## gaseous Mo(CO)4(CNMe)⁺, doublet, cation of: tetracarbonyl(methyl isocyanide)molybdenum
ωB97X-D3(BJ) results
E_ZPE: 2.187 eV

## gaseous PO(OMe), name: methoxooxophosphorus
ωB97X-D3(BJ) results
E_ZPE: 1.274 eV
harmonic wavenumber of the lowest-frequency vibration: 66 cm^-1
largest harmonic wavenumber: 3182 cm^-1

## gaseous SnMe3(NEt2)⁻, doublet, anion of: (diethylamido)trimethyltin
ωB97X-D3(BJ) results
remark: the ion is at best metastable
E_ZPE: 6.626 eV

## gaseous OsBr, name: osmium monobromide
ωB97X-D3(BJ) results
E_ZPE: 0.018 eV
vibrational frequency (harmonic): 289 cm^-1

## gaseous CoEt(CO)3⁻, doublet, rearranged, anion of: tricarbonyl(ethyl)cobalt
ωB97X-D3(BJ) results
E_ZPE: 2.412 eV

## gaseous W(C2H4)(CO)4⁻, doublet, anion of: tetracarbonyl(ethylene)tungsten
ωB97X-D3(BJ) results
E_ZPE: 2.327 eV

## gaseous SiCl2(NCMe)⁺, doublet, cation of: (acetonitrile)dichlorosilicon
ωB97X-D3(BJ) results
E_ZPE: 1.401 eV

## gaseous InMe(NEtMe)⁻, singlet, anion of: (ethylmethylamido)(methyl)indium
ωB97X-D3(BJ) results
E_ZPE: 3.878 eV

## gaseous GaBr3, name: gallium tribromide
ωB97X-D3(BJ) results
E_ZPE: 0.078 eV

## gaseous TiCp(NH2)2, name: diamido(cyclopentadienyl)titanium
ωB97X-D3(BJ) results
E_ZPE: 3.651 eV

## gaseous SnH2(PH3)⁺, doublet, cation of: dihydrido(phosphine)tin
ωB97X-D3(BJ) results
E_ZPE: 1.094 eV
harmonic wavenumber of the lowest-frequency vibration: 94 cm^-1
largest harmonic wavenumber: 2564 cm^-1

## gaseous CoS, name: cobalt monosulfide
ωB97X-D3(BJ) results
E_ZPE: 0.026 eV
vibrational frequency (harmonic): 425 cm^-1

## gaseous MoCl5⁺, singlet, cation of: molybdenum pentachloride
ωB97X-D3(BJ) results
E_ZPE: 0.204 eV
harmonic wavenumber of the lowest-frequency vibration: 32 cm^-1
largest harmonic wavenumber: 488 cm^-1

## gaseous RuMeF⁺, quartet, cation of: fluoro(methyl)ruthenium
ωB97X-D3(BJ) results
E_ZPE: 1.000 eV
harmonic wavenumber of the lowest-frequency vibration: 67 cm^-1
largest harmonic wavenumber: 3172 cm^-1

## gaseous SiCl3(NSi2H6), name: trichloro(disilylamino)silane
ωB97X-D3(BJ) results
E_ZPE: 1.763 eV

## gaseous ZrCl3(NC4H8), name: trichloro(pyrrolidino)zirconium
ωB97X-D3(BJ) results
E_ZPE: 3.366 eV

## gaseous HfCl2Br2⁺, doublet, cation of: dibromodichlorohafnium
ωB97X-D3(BJ) results
E_ZPE: 0.109 eV
harmonic wavenumber of the lowest-frequency vibration: 52 cm^-1
largest harmonic wavenumber: 447 cm^-1

## gaseous As(OMe)3⁻, doublet, anion of: trimethoxyarsine
ωB97X-D3(BJ) results
remark: the ion is at best metastable
E_ZPE: 3.346 eV

## gaseous Al(iPr)3⁻, doublet, anion of: triisopropylaluminium
ωB97X-D3(BJ) results
E_ZPE: 7.569 eV

## gaseous Li(OH)⁺, doublet, cation of: hydroxolithium
ωB97X-D3(BJ) results
E_ZPE: 0.273 eV

## gaseous InHEt⁺, singlet, cation of: ethylhydridoindium
ωB97X-D3(BJ) results
E_ZPE: 1.956 eV

## gaseous MnF2, name: manganese difluoride
ωB97X-D3(BJ) results
E_ZPE: 0.096 eV

## gaseous SnOI2⁺, doublet, cation of: diiodooxotin
ωB97X-D3(BJ) results
E_ZPE: 0.090 eV

## gaseous VMe⁺, quartet, cation of: methylvanadium
ωB97X-D3(BJ) results
remark: a structure keeps a stray imaginary mode
E_ZPE: 0.889 eV
largest harmonic wavenumber: 3119 cm^-1